Simulation summary

Ag16BiMg7O32 in I-4 (no spin) was studied in r2SCAN meta-GGA, where its enthalpy of formation equals -0.82 eV/atom.

Within r2SCAN meta-GGA, ZrTaSi in #62 is found to have an enthalpy of formation of -0.78 eV/atom.

Nb2Be in I4/mcm was studied in r2SCAN meta-GGA, where its enthalpy of formation equals -0.11 eV/atom.

Within r²SCAN+rVV10, Pb2CdBr6 in #162 is found to have an enthalpy of formation of -1.01 eV/atom.